Calculated properties

| formula | symmetry | system | functional | remark | result |
|---|---|---|---|---|---|
| C4 Ca1 Y1 | Cmmm, #65 | [001] axis strained uniaxially by +3% | r2SCAN+D3(BJ) | - | electronic DOS in a window of about ±0.2 eV centered on the Fermi energy 0.147 states/eV per atom; elastic strain energy 6.256 meV per atom; uniaxial normal stress (compression negative) 4.332 GPa |
| Co1 Ni1 Pt2 | P2/m, #10 | +2.4% (001) biaxial strain | LAK | - | electronic DOS in a window of about ±0.2 eV centered on the Fermi energy 0.401 states/eV per atom; mean Fermi velocity ⟨v$_{F}$⟩ 6.124 10⁵ m/s; electron spin polarization in an energy window around E$_{F}$ -22.81 %; largest atomic spin magnetic moment 2.167 μB |
| Ge1 Zr1 | Cmcm, #63 | -3% (001) biaxial strain | DFT-r2SCAN | - | electronic DOS in a window of about ±0.2 eV centered on the Fermi energy 0.327 states/eV per atom; mean Fermi velocity ⟨v$_{F}$⟩ 4.348 10⁵ m/s; elastic strain energy 26.12 meV per atom; average in-plane normal stress (+ tensile, − compressive) -7.563 GPa |
| NaCl-type ScSe | - | -2% (001) biaxial strain | GW (G0W0 from PBEsol) | - | electronic DOS in a window of about ±0.2 eV centered on the Fermi energy 0.533 states/eV per atom; mean Fermi velocity ⟨v$_{F}$⟩ 7.448 10⁵ m/s |
| Cu1 Ga2 Pt1 | I$\bar{4}$m2, #119 | - | DFT-HSE06 | - | electronic DOS in a window of about ±0.2 eV centered on the Fermi energy 0.169 states/eV per atom; mean Fermi velocity ⟨v$_{F}$⟩ 10.89 10⁵ m/s; Voigt–Reuss–Hill shear modulus 38.10 GPa; aggregate Young's modulus Y (VRH) 105.2 GPa; elastic stiffness c11 214.7 GPa; elastic stiffness c12 127.3 GPa |
| Nb3 Ta2 Ti1 | P4/mmm, #123 | - | DFT-HSE06 | - | electronic DOS in a window of about ±0.2 eV centered on the Fermi energy 1.403 states/eV per atom |
| As3 Hf2 Sn1 | P$\bar{4}$m2, #115 | constrained to the Hf$_{2}$GeAs$_{3}$ lattice | N12-SX | - | electronic DOS in a window of about ±0.2 eV centered on the Fermi energy 0.191 states/eV per atom |
| Mo2SnC | P-6m2 | - | SCAN | - | electronic DOS in a window of about ±0.2 eV centered on the Fermi energy 0.695 states/eV per atom; mean Fermi velocity ⟨v$_{F}$⟩ 4.652 10⁵ m/s |
| Sc4PAsBi2 | P2/m | - | DFT-PBEsol | - | electronic DOS in a window of about ±0.2 eV centered on the Fermi energy 0.384 states/eV per atom |
| V$_{2}$AlC MAX phase | P6$_{3}$/mmc, #194 | -1.5% (10$\bar{1}$0) biaxial strain | HISS | - | electronic DOS in a window of about ±0.2 eV centered on the Fermi energy 0.385 states/eV per atom; elastic strain energy 5.998 meV per atom; average in-plane normal stress (+ tensile, − compressive) -6.050 GPa |
| S1 Ta6 Te3 | Amm2, #38 | [010] axis strained by -3%, remaining dimensions unchanged | HISS+SOC | - | electronic DOS in a window of about ±0.2 eV centered on the Fermi energy 0.419 states/eV per atom |
| LaPd2B2C | I4/mmm | - | DFT-HSE06 | - | electronic DOS in a window of about ±0.2 eV centered on the Fermi energy 0.283 states/eV per atom |
| S1 Sc2 | P4/nmm, #129 | +1.5% (100) biaxial strain | HISS | - | electronic DOS in a window of about ±0.2 eV centered on the Fermi energy 0.530 states/eV per atom; elastic strain energy 4.299 meV per atom; average in-plane normal stress (+ tensile, − compressive) 2.246 GPa |
| Cu1 Fe1 Hf2 | Fm$\bar{3}$m, #225 | - | PBEsol+SOC | - | electronic DOS in a window of about ±0.2 eV centered on the Fermi energy 0.739 states/eV per atom; largest atomic spin magnetic moment 0.646 μB; largest single-atom μ$_{orb}$ (magnitude) 0.027 μB |
| Ag2ThAu2Se4 | C2/m | - | r2SCAN+SOC | - | electronic DOS in a window of about ±0.2 eV centered on the Fermi energy 0.077 states/eV per atom |
| Ag1 Cd1 In2 Pt2 | P$\bar{4}$m2, #115 | - | DFT-HSE06 | - | electronic DOS in a window of about ±0.2 eV centered on the Fermi energy 0.335 states/eV per atom; Voigt–Reuss–Hill shear modulus 7.19 GPa; aggregate Young's modulus Y (VRH) 21.05 GPa; elastic stiffness c11 110.0 GPa; elastic stiffness c12 90.92 GPa; elastic stiffness c13 86.87 GPa |
| N3 V5 W1 | P3m1, #156 | - | optB88-vdW | - | electronic DOS in a window of about ±0.2 eV centered on the Fermi energy 0.724 states/eV per atom |
| As3 In5 N1 Sb1 | R3m, #160 | at a pressure of 1 GPa | BEEF-vdW | - | electronic DOS in a window of about ±0.2 eV centered on the Fermi energy 0.103 states/eV per atom |
| Hf2 Ni1 Ta1 | P4/mmm, #123 | - | DFT-HSE06 | - | electronic DOS in a window of about ±0.2 eV centered on the Fermi energy 0.475 states/eV per atom; mean Fermi velocity ⟨v$_{F}$⟩ 3.809 10⁵ m/s |
| Al1 Cu1 Ti1 Zn1 | Pmmm, #47 | - | DFT-HSE06 | doubtful: it relaxed to a cell whose proportions differ from the given one's by over 8% | electronic DOS in a window of about ±0.2 eV centered on the Fermi energy 0.426 states/eV per atom; mean Fermi velocity ⟨v$_{F}$⟩ 5.353 10⁵ m/s |
| alpha-VIr | Cmmm | -1.2% uniaxial strain along [010] | DFT-PBEsol | - | electronic DOS in a window of about ±0.2 eV centered on the Fermi energy 0.670 states/eV per atom; mean Fermi velocity ⟨v$_{F}$⟩ 2.876 10⁵ m/s; elastic strain energy 1.741 meV per atom; uniaxial normal stress (compression negative) -3.367 GPa |
| Co1 O2 Pd1 | R$\bar{3}$m, #166 | constrained to the RhPdO$_{2}$ lattice | vdW-DF-cx | - | electronic DOS in a window of about ±0.2 eV centered on the Fermi energy 0.417 states/eV per atom; mean Fermi velocity ⟨v$_{F}$⟩ 2.460 10⁵ m/s |
| Sb2 Ta1 Ti5 | P$\bar{4}$m2, #115 | - | DFT-r2SCAN | - | electronic DOS in a window of about ±0.2 eV centered on the Fermi energy 1.485 states/eV per atom |
| Mo1 V3 | Fm$\bar{3}$m, #225 | - | DFT-PBEsol | - | electronic DOS in a window of about ±0.2 eV centered on the Fermi energy 1.402 states/eV per atom; mean Fermi velocity ⟨v$_{F}$⟩ 4.258 10⁵ m/s |